Formula, Space group, Case, Functional, Remark, Highest zone-center phonon frequency [cm-1], measured
NOCl, No. 14, pressure: 4 GPa, PET-MAD-S 1.6+D3(BJ) (machine-learned potential), without LO-TO splitting, 2044, -
W2Al3, P4/m, -, HSE06, without LO-TO splitting, 392, -
CoNi₃Ga₄Ge₄, No. 121, "-3.6% [110] uniaxial strain, lateral dimensions fixed", PBEsol, without LO-TO splitting, 284, -
LaRu2GeP, I4mm, +2% biaxial strain in the (001) plane, HSE06, without LO-TO splitting, 339, -
Cu₆TeSe₆, No. 166, -, PBEsol, without LO-TO splitting, 215, -
RbIrS2, P-3m1, -, PET-MAD-S 1.6 (machine-learned potential), without LO-TO splitting, 325, -
pyrite-type SnO₂, No. 205, "+1% [111] uniaxial strain, lateral dimensions fixed", rigid-ion Morse (force field), without LO-TO splitting, 766, "unstrained SnO2 (rutile, P42/mnm): highest zone-centre phonon 776 cm⁻¹ (B2g Raman)"
LaAgBi₂, No. 129, -, PET-OMat-S (machine-learned potential), without LO-TO splitting, 117, -